First-principles data

Formula  Space group  System  Functional  Remark  Result
LaInS2  R-3m  -  DD-RSH-CAM with spin-orbit coupling  -  calculated bandgap energy 2.1 eV
PbSn2PoTe2  I4/mmm  -  DFT-HSE06  -  HSE06 conduction-band complexity factor 21.7; minimum eigenvalue of the electron effective mass tensor at the HSE06 level 0.17 m_e; largest principal electron effective mass (HSE06) 0.18 m_e; smallest HSE06 direct gap between the first and second conduction bands near the band edge 0.28 eV; assured Fermi surface complexity factor for electrons from HSE06 21.7; assured m*_DOS,e (HSE06) 1.34 m_e
tetragonal Mn2B  I4/mcm  double counting: fixed, bands: r2scan, kelvin: 600  r2SCAN+DMFT at 600 K with a fixed double counting  with mostly assumed scattering  electronic thermal conductivity κe in the paramagnetic state at 600 K from DMFT 35.8 W/(m·K)
ordered Ba0.5Ca0.5Ga2 (10-12) surface  P6/mmm  -  DFT-r2SCAN  -  workfunction 3.1 eV